ZnN6 (C2), at 4 GPa by DFT (r2SCAN) → density 2.991 g/cm³, mean distance to the nearest neighbour 1.278 Å, shortest distance from Zn to its first shell of neighbours 1.938 Å, longest distance from Zn to its first shell of neighbours 2.062 Å, change in volume -15.02 %
TiHf3C2S2 (P-3m1), P-3m1 atomic arrangement with 5% mixed pairs by DFT (r2SCAN) → density 9.789 g/cm³, mean distance to the nearest neighbour 2.345 Å, lattice constant a 3.339 Å, lattice constant c 23.60 Å